Computed values

## In3GaAs3Sb in Pm, -1.5% uniaxial strain along [001]
r2SCAN meta-GGA results
total energy per atom referenced to zero strain: 1.607 meV/atom
longitudinal stress in uniaxial tension (+) or compression (−): -1.189 GPa

## Sc4PSe3 in Pm-3m, -1% biaxial strain in the (111) plane
HSE06 hybrid DFT results
total energy per atom referenced to zero strain: 1.848 meV/atom
avg. in-plane stress (+ = tension): -1.474 GPa

## HfZnCu<sub>2</sub>S<sub>4</sub> in I-42m, -0.8% biaxial strain parallel to (001)
r2SCAN meta-GGA results
total energy per atom referenced to zero strain: 0.669 meV/atom
avg. in-plane stress (+ = tension): -0.682 GPa

## Ca4Bi2O in I4/mmm, +6.75% shear strain between [001] and [110]
MACE-MPA-0 (machine-learned potential) results
total energy per atom referenced to zero strain: 11.00 meV/atom
tangential stress: 1.787 GPa

## Sn<sub>4</sub>SSe<sub>3</sub> in R-3m, uniaxial strain ε = -1.2% along [1-100]
GGA-PBEsol results
total energy per atom referenced to zero strain: 0.683 meV/atom
longitudinal stress in uniaxial tension (+) or compression (−): -0.662 GPa

## SnHf<sub>3</sub>O<sub>8</sub> in I-42m, +3.6% biaxial strain parallel to (001)
r²SCAN+D3(BJ)-ATM results
total energy per atom referenced to zero strain: 47.05 meV/atom
avg. in-plane stress (+ = tension): 17.81 GPa

## Ga3AlPSb3 in Cm, +2% biaxial strain in the (010) plane
r²SCAN+D4 results
total energy per atom referenced to zero strain: 8.715 meV/atom
avg. in-plane stress (+ = tension): 2.592 GPa

## chalcopyrite copper aluminum disulfide in I-42d, -3% biaxial strain parallel to (110)
r2SCAN meta-GGA results
total energy per atom referenced to zero strain: 17.11 meV/atom
avg. in-plane stress (+ = tension): -5.030 GPa

## CdGaAsS in R3m, -2% biaxial strain in the (0001) plane
DFT-LDA results
total energy per atom referenced to zero strain: 8.345 meV/atom
avg. in-plane stress (+ = tension): -2.936 GPa

## stannite Cu2HgGeS4 in I-42m, -0.5% biaxial strain in the (110) plane
PET-OMAD-S (machine-learned potential) results
total energy per atom referenced to zero strain: 0.368 meV/atom
avg. in-plane stress (+ = tension): -0.617 GPa

## HfPtSi in F-43m, -2% uniaxial strain along [001]
SCAN results
total energy per atom referenced to zero strain: 4.041 meV/atom
longitudinal stress in uniaxial tension (+) or compression (−): -3.579 GPa

## Hg<sub>2</sub>Cd<sub>3</sub>Se<sub>5</sub> in R3m, -1% biaxial strain parallel to (10-10)
GGA-PBEsol results
total energy per atom referenced to zero strain: 1.187 meV/atom
avg. in-plane stress (+ = tension): -0.678 GPa